First-principles data

formula, theory, remark, result
film of Sn(100) on Sr-ended SrHfO3(010), r²SCAN+rVV10 with HSE06 band edges, -, Φ_Bn 2.07 eV
AuZn(110) (Pm-3m) on an InGaSb2(100) (P-4m2) [zincblende (110)] substrate, r²SCAN+rVV10 with HSE06 band edges, this method failed a lab check: a barrier's change between two metals on one substrate, Φ_Bn -0.0493 eV; Φ_Bp 0.162 eV
Cmcm ZrGe2(010) on P-4m2 InGaSb2(100) [zincblende (110)], r²SCAN+rVV10 with HSE06 band edges, this method failed a lab check: a barrier's change between two metals on one substrate, Φ_Bn 0.0102 eV; Φ_Bp 0.102 eV
TiSi2(111) (Fddd) on an In6S7(001) (P21/m) substrate, r²SCAN+rVV10 with HSE06 band edges, this method failed a lab check: a barrier's change between two metals on one substrate, Φ_Bn 0.169 eV; Φ_Bp 0.536 eV
"P63/mmc Cr2AlC(0001) on R-3m NaScO2(10-14), fit 2", r²SCAN+rVV10 with HSE06 band edges, this method failed a lab check: a barrier's change between two metals on one substrate, Φ_Bn 1.66 eV; Φ_Bp 4.13 eV
monolayer phosphorene on PtTe2, r²SCAN+rVV10 with HSE06 band edges, "this method failed a lab check: a barrier's change between two contacts, against spectra", Φ_Bn 0.533 eV; Φ_Bp 0.985 eV
Pr(0001) (P63/mmc) on a BaO2(001) (I4/mmm) substrate, r²SCAN+rVV10 with HSE06 band edges, this method failed a lab check: a barrier's change between two metals on one substrate; 4f levels left out, Φ_Bn 0.0679 eV; Φ_Bp 3.79 eV
"Fm-3m Al(100) on Cmcm BaCu4S3(010), fit 2", r²SCAN+rVV10 with HSE06 band edges, this method failed a lab check: a barrier's change between two metals on one substrate, Φ_Bn 0.293 eV; Φ_Bp 0.573 eV